At the DFT-LDA level, CdAt2 (space group P42/nmc) shows an orientationally averaged effective hole mass (harmonic average) of 0.321 m0, a VRH shear modulus G of 6.37 GPa, a VRH-averaged elastic modulus E of 16.99 GPa, an elastic constant C11 of 34.05 GPa and an elastic constant C12 of 7.18 GPa.
According to DFT-LDA, SbTe5 (space group P2/m) has a DOS near EF (about ±0.2 eV) of 0.503 states/eV per atom, a VRH shear modulus G of 12.77 GPa, a VRH-averaged elastic modulus E of 35.11 GPa, a Hill-averaged Poisson ratio of 0.375, a longitudinal wave velocity of the polycrystalline aggregate of 3.083 km s⁻¹ and a S-wave velocity of the polycrystalline material of 1.379 km s⁻¹.